Simulation summary

A sheet of InSiTe3 in P-31m (2 layers) was studied in LDA, where its ionization potential equals 5.37 eV.

A sheet of As2Se3 in P-3m1 (2 layers) was studied in MS1, where its ionization potential equals 5.27 eV.

Within r²SCAN, the (100) surface plane of HfGeSe in P4/nmm (11.1 Å film) is found to have an ionization potential of 4.46 eV.

Within r²SCAN, the (100) surface plane of AuAgCs2Cl2Br4 in I4/mmm (3.8 Å film) is found to have an ionization potential of 6.32 eV.

The (001) surface plane of InKS in Cmcm (12.0 Å film) was studied in LDA, where its ionization potential equals 3.92 eV.

Within HISS, the (001) surface plane of BeCsF3 in P2_12_12_1 (12.9 Å film) is found to have an ionization potential of 9.57 eV.

A 2D form of GaIn2TeSe2 in Cm (2 layers) was studied in r2SCAN+D3(BJ) (remark: doubtful), where its ionization potential equals 5.23 eV.

The (100) surface plane of PbBa2F6 in Immm (4.3 Å film) was studied in HISS, where its ionization potential equals 7.53 eV.

The (010) surface of MgInBr3 in Pnma (5.9 Å film) was studied in r2SCAN+rVV10, where its ionization potential equals 6.51 eV.

Within HSE06, the (010) surface plane of wurtzite-derived zinc titanium nitride (6.5 Å film) is found to have an ionization potential of 5.02 eV.

The (11-20) surface of CsRhSe2 in P-3m1 (5.8 Å film) was studied in HISS, where its ionization potential equals 3.69 eV.

A sheet of LiCrBr4 was studied in HISS, where its ionization potential equals 7.88 eV.